First-principles data

Calculations on HfPtGa [P-6m2] with DFT-r2SCAN yield a volume of 17.0 Å³ per atom. With DFT-r2SCAN, we obtain for Zn4Si [I4/m] an average DOS within approximately ±0.2 eV of the Fermi level of 0.277 states/eV per atom, an unscreened plasma energy averaged over polarisation directions of 10.15 eV, an intraband plasma energy for polarisation parallel to the basal plane of 10.05 eV, an ω_p ∥ c of 10.34 eV, an orientation-averaged ρλ product of 7.212 10⁻¹⁶ Ω m² and a basal-plane ρλ of 7.292 10⁻¹⁶ Ω m². With SevenNet-l3i5 (machine-learned potential), we obtain for Ba3InO4F [I4/mcm] a formation energy of -2.51 eV/atom. With DFT (LDA), we obtain for RbMgAgTe2 [I-4m2] (remark: doubtful) a directional harmonic mean hole mass ⟨1/m_h*⟩⁻¹ of 0.901 mₑ.